Crystal & Symmetry & System & Theory & Remark & Result \\
\hline
amorphous InGaO_x (In/Ga = 3/1) & - & O atom (neighbours In at 2.04 Å (which has 4 O), In at 2.12 Å (5 O), In at 2.22 Å (6 O); 2.57 Å from the defect) at an O vacancy (charge +1; the missing O was bonded to 3 In and 1 Ga; nearest metals Ga at 1.9 Å, In at 2.1 Å, In at 2.4 Å, In at 2.5 Å and In at 3.7 Å) & r²SCAN & a learned potential made the glass; this form is never the stable one in HSE06 & s-like net spin within the atom's PAW radius 0.006 electrons; p-orbital spin population in the atom's PAW sphere 0.063 electrons \\
freestanding (111)-oriented nonpolar Pbcn ZrO₂ thin film with a thickness of 4 cation layers & - & hkl relative to a 5.0 Å × 5.6 Å × 5.2 Å cell, unpassivated & r2SCAN+rVV10 & not checked against measurements; the Pbcn crystal isn't quite a minimum; it may have no barrier to the lower form; only metastable & average bond length in cation layer 1 from the surface (averaged over both surfaces) 2.066 Å; average bond length in cation layer 2 from the surface (averaged over both surfaces) 2.095 Å \\
4-atom copper cluster supported on bare β-Mo₂N(001) & - & unreacted with the surface & PBEsol & the same calculation in r2SCAN+rVV10 missed its lab check; the heaped form may be barely stable, or a saddle & energy of the heaped or upright form less the flat-lying form 1.65 eV \\
amorphous Ga₂O₃ & - & Ga atom (bonded to 6 O; to 5 O without the defect; 3.50 Å from the defect) at interstitial H (charge -1; as a hydroxyl; nearest metals Ga at 2.4 Å, Ga at 2.4 Å, Ga at 2.8 Å, Ga at 3.2 Å and Ga at 3.4 Å) & LAK on r2SCAN geometries & such values missed their lab check; a learned potential made the glass; metals trap two of the electrons, and in HSE06 such forms are almost never as stable as charge +1; includes a lasting rearrangement of the glass & ⁷¹Ga quadrupolar coupling constant C_Q 17.1 MHz \\
the rock-salt TiN(001) / fcc Cu(111) junction & - & listed from the bottom up, matched at 3:5 surface cells, strained by up to 1.7%, each crystal's close-packed rows turned from the last one's by 14° & RPBE & the same calculation in r2SCAN missed its lab check; an idealized interface & interfacial work of adhesion between the TiN underlayer and the Cu overlayer 0.70 J m-2 \\
α-quartz O₂Si & - & Tc atom occupying a Si lattice site, charge +2, spin 1/2, about C2 symmetry, nucleus: Si with 4 O at 1.58 to 1.73 Å, 3.26 Å from the atom with the most spin, mean of 2 alike & r2SCAN on HSE06 geometries & the isotropic part lacks core polarization & isotropic hyperfine interaction with the ²⁹Si nucleus -11.2 MHz; ²⁹Si anisotropic hyperfine parameter b (with A∥ = a + 2b) -1.48 MHz \\
amorphous Ga-Zn oxide (Ga:Zn = 1:1) & - & Ga atom (neighbours O at 1.81, 1.81, 1.85 and 1.86 Å; nearest metal Zn at 2.86 Å; 4.75 Å from the defect) at an O vacancy (charge +1; the missing O was bonded to 1 Ga and 2 Zn; nearest metals Ga at 1.8 Å, Zn at 2.1 Å, Zn at 2.2 Å, Ga at 2.9 Å and Ga at 3.3 Å) & r²SCAN & not checked against measurements; a learned potential made the glass; this method's Ga and In couplings were 30 to 70% too small in two measured radicals; the isotropic part lacks core polarization; this form is never the stable one in HSE06 & A_iso(⁶⁹Ga) 108 MHz; smallest-magnitude principal component of the ⁶⁹Ga HFC tensor 102 MHz; ⁶⁹Ga hyperfine coupling A_yy (intermediate-magnitude principal value) 103 MHz; largest-magnitude principal component of the gallium-69 hyperfine interaction 120 MHz \\
W_6 cluster supported on a MoSe₂ monolayer & - & lowest-energy structure lying parallel to the surface & r2SCAN+rVV10 & - & d_min(W-W) in the cluster 2.25 Å; closest contact with a surface Se atom 2.49 Å; total Bader charge of the cluster 1.23 e; cluster-projected net spin moment, Hirshfeld scheme 0.4 μB; adhesion energy of the cluster to the support, without cluster relaxation energy (positive = attractive) 5.36 eV \\
the reaction Al(CH3CH(CH3)O)(CH3)2* → Al(CH3CH(CH3)O)(CH3)* + CH3* on Al-terminated γ-TiAl(110) & - & - & RPBE//rev-vdW-DF2 & this method puts whole depositions too far uphill & surface reaction energy ΔE, each adsorbate in its own cell -0.16 eV \\
BaSb₂ & P2₁/m, No. 11 & r²SCAN meta-GGA geometry, axes labelled c, a, b from longest to shortest & LAK + Boltzmann transport with a constant mean free path & the same calculation in r2SCAN missed its lab check; without dispersion, so weakly bound layers or chains may lie too far apart; its Fermi surface is small, so slight doping could change this greatly & apparent carrier density 1/(e·abs(⟨R_H⟩)) at 295 K 0.0126 ×10²² cm⁻³; Hall mobility per nm of mean free path at 295 K 9.04 cm2/V·s \\
zinc-blende AlAs & F-43m, No. 216 & Fe in an interstitial position, chemical potentials referenced to the elemental phases & rev-vdW-DF2 with HSE06 band edges & a lower state may be missing; not checked against measurements & midgap formation energy 2.32 eV; ground-state defect charge for E_F − E_V = E_g/2 1 e \\
bare Cu(111) surface & - & isopropoxodimethylaluminium adsorbed on a full inhibitor layer of butanethiol (bound by BuSH → C4H9S* + ½ H2; 6.1 per nm²), less one molecule per cell,, surface cell area 1.48 nm² & optB88-vdW//r2SCAN+rVV10 & not checked against measurements; the inhibitors move aside, over an unknown barrier & energy of molecular adsorption, with negative values meaning bound -0.95 eV \\
Cr⁺ + OH⁻ ion-pair channel in electron collisions with gas-phase Cr(OH) & - & - & ωB97M-V//ωB97X-D3(BJ) & not checked against measurements & thermochemical onset at 0 K 8.71 eV \\
monoclinic HfO2 & P21/c & Sc on Hf's site, net spin 1 μB at charge 0 and 0 μB at charge -1 & HSE06 + one-dimensional multiphonon theory & the same atoms are lower as another defect; the host also self-traps holes; from an extrapolated curve; near or past the s-wave limit, so it only shows fast capture; such values missed their lab check badly, and real capture can be far faster & direct NMP hole capture cross section, 300 K, charge state -1 3.2e-13 cm²; direct NMP hole capture cross section, 150 K, charge state -1 4e-13 cm²; direct NMP hole capture cross section, 450 K, charge state -1 2.8e-13 cm²; direct multiphonon rate coefficient for hole capture at T = 300 K into the defect with initial charge q = -1 2.1e-06 cm³/s; E_a(σ_p) near 300 K, q = -1 before capture -0.01 eV \\
gas-phase dissociative electron attachment e⁻ + SiCl2(OMe) → SiCl2⁻ + OCH3 & - & - & B2GP-PLYP-D3(BJ)//ωB97X-D3(BJ) & not checked against measurements & thermochemical onset at 0 K 1.93 eV \\
pristine Au(111) & - & ordered monolayer of the phosphonic acid C12H27O3P (R-PO(OH)2 → RPO3* + H2, R = dodecyl), grafting density 3.92 molecules/nm², 2 per simulation cell & rev-vdW-DF2 & not checked against measurements; without the herringbone reconstruction & average reaction energy per adsorbate (uncoated surface and gas as reference, negative = favourable) 0.30 eV; area-normalized reaction energy with respect to the uncoated substrate and the vapor (negative values favorable) 1.2 eV/nm²; surface work function prior to functionalisation 5.49 eV \\